Calculated properties

According to GGA-PBEsol, Ni substituting for In in InGaTe2 in R-3m (1 in 7) has a substitution energy of 0.7 eV.

At the PET-OMat-S (machine-learned potential) level, Nb substituting for Sn (site 1 of 2) in Sn3GeO8 in Cmmm (1 in 6) shows a substitution energy of -2.4 eV.

At the GGA-PBE level, Ta substituting for Sc in rock-salt ScN in Fm-3m (1 in 16) shows a substitution energy of 0.5 eV.

At the MACE-MPA-0 (machine-learned potential) level, an Al substitutional on Mn in manganese thiochromite (MnCr2S4) in I41/amd (1 in 4) shows a substitution energy of -1.0 eV.

At the GGA-PBE level, a Ga substitutional on Si in FeSi-type rhodium monosilicide (1 in 16) (remark: doubtful) shows a substitution energy of 0.2 eV.

At the GGA-PBEsol level, a Sn substitutional on Sb in Ga3As2Sb in P3m1 (1 in 4) shows a substitution energy of 0.5 eV.

At the PET-OMat-S+D3(BJ) (machine-learned potential) level, a Sb substitutional on W in WMoSe4 in P-6m2 (1 in 4) shows a substitution energy of 4.2 eV.

According to PET-MAD-S 1.6+D3(BJ) (machine-learned potential), a P substitutional on S in 2H-stannic sulfide (under +1.6% of biaxial strain in the (0001) plane, 1 in 18) has a substitution energy of 2.3 eV.

At the GGA-PBE level, As substituting for Ge (next to 3 Ge and 1 Si) in SiGe in P21/m (under -1.2% of biaxial strain in the (001) plane ({110} on the underlying cubic axes), 1 in 16) shows a substitution energy of 0.5 eV.

At the LDA level, Zn substituting for Cu in AgCuAl6 in P4/mmm (1 in 4) shows a substitution energy of 0.2 eV.

According to GGA-PBEsol, N substituting for C (site 2 of 3) in SnC in P63mc (1 in 24) has a substitution energy of -0.6 eV.

According to MACE-MPA-0+D3(BJ) (machine-learned potential), a H substitutional on O (next to 1 Ge and 2 Sn) in SnGeO4 in P2/c (1 in 16) has a substitution energy of 3.6 eV.